{"formula": "rubidium gold copper telluride (Rb2AuCuTe2)", "sg": "C2/m", "xc": "PBEsol", "bulk modulus K [GPa]": 14}
{"formula": "hafnium vanadium sulfide (Hf3V2S10)", "sg": "C2/m", "xc": "rVV10", "bulk modulus K [GPa]": 40}
{"formula": "Mo2Ba4S5O3", "sg": "C2/m", "xc": "PBEsol", "bulk modulus K [GPa]": 83}
{"formula": "Nb-Rh-Al compound NbRh2Al3", "sg": "P4/mmm", "xc": "PBEsol", "bulk modulus K [GPa]": 186}